[Quantum ESPRESSO (PBE, unrelaxed)] AuIn2 (C1) at In richness 1: percentage of {100} facets = 31.1 %, fractional area of the dominant facet family = 59.4 %, mean work function ⟨φ⟩ = 4.04 eV
[PBE surface energies in the Wulff construction] PtAl2 (C1) (Al richness: 0.75): percentage of {100} facets = 3.01 %, fractional area of the dominant facet family = 60.5 %